Calculated properties

Formula & System & Functional & Remark & Core-level Cl 2p3/2 binding energy (from the Fermi level, calibrated to one measured line) [eV] \\
\hline
(2×2)-O_fcc/Ir(111) at θ_O = 0.25 & Cl atom (in Cl4Mo; bonded to Mo, and to Ir of the surface; Cl-Mo 2.50 Å, Cl-surface Ir 2.40 Å; one of 2 alike) of reacted MoCl5 (split into Cl4Mo (on Ir and O) and Cl (on Ir)), coverage 0.98 per nm² & r2SCAN ΔSCF on r2SCAN+rVV10 geometries & its lab check passed, but had no case like this; other products may be lower & 198.07 \\